Computed values

When Ca3Zn2In (space group P4/mmm) is calculated with r²SCAN, the absorption cross section per unit volume of a small sphere in water from 400 to 700 nm is 28 μm²/μm³ and the absorption cross section per unit volume of a small sphere in water from 700 to 1350 nm is 7.3 μm²/μm³.
We ran r²SCAN on Pt2Y3Zn (space group P4/mmm) and found that its principal component of the electric field gradient at the zinc site is 3.18 ×10²¹ V/m², its Zn-site field-gradient asymmetry parameter is 0.00, its size of the Zn NMR quadrupolar coupling CQ is 9.39 MHz and its highest nuclear quadrupole resonance frequency of zinc is 2.82 MHz.
We ran r2SCAN+U on LiO12Pu3Rb4 (space group I4/m) and found that its ΔE_hull is 7 meV per atom and its ρ is 6.66 g/cm³.
When 99Ru Mössbauer spectroscopy of GeRu2Ta (space group I4/mmm) is calculated with r²SCAN, the Ru IS vs. Ru metal is -0.47 mm/s, the Ru quadrupole coupling constant is -0.01 mm/s, the principal component of the electric field gradient at the ruthenium site is -0.074 ×10²¹ V/m² and the Ru-site field-gradient asymmetry parameter is 0.00.
When K2Mn2O3 (space group P2_1/c) is calculated with r2SCAN+U, the ∂Eg/∂p is 31.1 meV/GPa, the theoretical band gap volume deformation potential is -2.06 eV, the theoretical hydrostatic deformation potential of the lowest direct gap (dE/d ln V) is -2.56 eV, the d ln μ/d ln V of the magnetic moment μ is 0.11 and the bulk modulus B is 66.2 GPa.
We ran r2SCAN+U on AlCa2O6W (space group P2_1/c) and found that its elastic stiffness constant C11 is 308 GPa, its elastic stiffness constant C12 is 138 GPa, its elastic stiffness constant C13 is 130 GPa, its elastic stiffness constant C22 is 282 GPa, its elastic stiffness constant C23 is 126 GPa and its elastic stiffness constant C33 is 324 GPa.
We ran r²SCAN on Co2PdTi (space group P4/mmm) and found that its mean Bader charge on titanium atoms is 1.45 e, its mean Bader charge on cobalt atoms is -0.24 e and its mean Bader charge on palladium atoms is -0.97 e.
We ran r²SCAN on Fe2Ni5Rh5 (space group C2/m) and found that its average volume per atom is 12.4 Å3/atom.
We ran r2SCAN+rVV10 on ClHOSn (space group C2/m) and found that its average volume per atom is 17.1 Å3/atom.
We ran r2SCAN + SOC on AlBr7Se (space group Pc) and found that its spin splitting of the valence band is 39 meV, its valence-band spin-splitting strength αv is 0.21 eV Å and its energy separation of the spin-split conduction bands is 23 meV.
When GaIn2Sr8 (space group C2/m) is calculated with r²SCAN, the density of states at the Fermi energy is 0.28 per eV per atom.
When B2CuO16S4 (space group P-1) is calculated with r²SCAN, the bulk modulus B0 is 31 GPa.
We ran r2SCAN+rVV10 on La4BBrCl4 (space group C2/m) and found that its principal component of the electric field gradient at the boron site is -0.13 ×10²¹ V/m², its B-site field-gradient asymmetry parameter is 0.45, its size of the B NMR quadrupolar coupling CQ is 0.128 MHz, its highest nuclear quadrupole resonance frequency of boron is 0.066 MHz, its principal component of the electric field gradient at the bromine site is -7.64 ×10²¹ V/m² and its Br-site field-gradient asymmetry parameter is 0.06.
When HfTi3Si4 (space group Pm) is calculated with r²SCAN, the Si–Si nearest-neighbor distance is 2.40 Å, the minimum Ti–Si interatomic distance is 2.56 Å and the minimum Hf–Si interatomic distance is 2.62 Å.
When In3Na3O8Pb (space group R-3m) is calculated with r2SCAN shifted to the HSE06 gap, the real part of the refractive index at 589 nm with the electric field perpendicular to c is 1.99 and the c-axis refractive index at 589 nm is 1.88.
When HfTiZr (space group P-6m2) is calculated with r²SCAN, the intensity reflection coefficient at 450 nm is 56 %, the intensity reflection coefficient at 550 nm is 59 %, the intensity reflection coefficient at 633 nm is 57 % and the intensity reflection coefficient at 650 nm is 57 %.